First-principles data

| Crystal | Space group | Case | Method | Remark | Result |
|---|---|---|---|---|---|
| TiSi | Pnma | randomly distributed Si vacancies, 24% of Si sites or 12.0 defects per 100 total sites, initial magnetic moments parallel | PBEsol | the lattice partly rebuilt itself on relaxing; a cell changed shape, which a film might not allow; not fully relaxed; relaxed without spin | density 4.18 g/cm³; volume change from the perfect crystal with as many sites (uncertain by 0.5 points or more) -5.4 % |
| wurtzite GaN with Ca on 4.17% of the cation sites and Ge on 4.17% of the cation sites | - | stress-free, one quasi-random Ga44Ca2Ge2N48 cell | r2SCAN+rVV10 | - | density 5.960 g/cm³; effective polar phonon frequency (perpendicular to c) 547 cm-1; effective polar phonon frequency (along c) 524 cm-1 |
| solid In2(C8H15N2)2(Et)4 (C8H15N2 has SMILES CCC(C)N=C1CCC[N-]1) | - | hypothetical P21/c molecular crystal with 2 formula units in the primitive cell, packing taken from the Al analog | rev-vdW-DF2 | the real compound may be bridged, and far less volatile | density 1.501 g/cm³; lattice constant along the unique axis 19.605 Å |
| tetragonal (P42/nmc) ZrO2 with Ge on 6.25% of the cation sites and Sn on 6.25% of the cation sites | - | stress-free, one quasi-random Zr28Ge2Sn2O64 cell | r2SCAN+rVV10 | - | density 6.114 g/cm³ |
| CuAl | C2/m | randomly distributed F_Cu substitutional defects, 12% of Cu sites, equivalent to 6.0 per 100 total lattice sites | PBEsol | many defects may have changed form on relaxing | density 5.12 g/cm³; volume change from the perfect crystal with as many sites (uncertain by 0.5 points or more) 1.0 % |
| solid Cr(tBu-amd)2(C5H7N2) (C5H7N2 has SMILES Cc1cc(C)[n-]n1) | - | molecular crystal, space group P21/c, 4 formula units per primitive cell | rev-vdW-DF2 | - | density 1.160 g/cm³; lattice constant along the unique axis 16.351 Å |
| Ca/W co-doped tetragonal Hf₀.₅Zr₀.₅O₂ (P42/nmc) with 3.12% Ca and 3.12% W on the cation sites | - | no applied stress, one SQS realization with cell contents Hf₁₅Zr₁₅CaWO₆₄ | r2SCAN+rVV10 | - | density 8.215 g/cm³; effective polar phonon frequency 190 cm-1 |
| W | Im-3m | randomly distributed Hf_W substitutional defects, 12.0 defects per 100 lattice sites | PBEsol | - | density 19.0 g/cm³; volume change from the perfect crystal with as many sites (uncertain by 0.5 points or more) 2.8 % |
| (Y, P) co-doped monoclinic HfO₂ (P21/c) with 3.12% Y and 3.12% P on the cation sites | - | no applied stress, one SQS realization with cell contents Hf₃₀YPO₆₄ | r2SCAN+rVV10 | - | density 9.702 g/cm³; effective polar phonon frequency 343 cm-1 |
| solid W(C11H19N2)2(NtBu)Cl2 (C11H19N2 has SMILES CC(C)(C)c1cc(C(C)(C)C)[n-]n1) | - | molecular crystal, space group P21/c, 4 formula units per primitive cell, hypothetical packing copied from the Mo analogue, an ordered model of a disordered crystal | rev-vdW-DF2 | - | density 1.502 g/cm³; lattice constant along the unique axis 17.072 Å |
| aluminum-doped ZrO₂, monoclinic P21/c polymorph, 12.5% cation-site substitution, 3.12% of O sites vacant as compensation | - | on a (001) polar-phase template at -2% epitaxial strain, in its own energetically favored orientation, one Zr₂₈Al₄O₆₂ quasirandom configuration | r2SCAN+rVV10 | - | density 5.701 g/cm³; effective polar phonon frequency 323 cm-1 |
| solid C4N4S4Si (SMILES S=C=N[Si](N=C=S)(N=C=S)N=C=S) | - | molecular crystal, sp. gr. I41/a, Z(primitive) = 8 | rev-vdW-DF2 | - | density 1.683 g/cm³; lattice constant a 14.894 Å; lattice constant c 18.531 Å; lowest optical phonon wavenumber at Γ 26 cm-1 |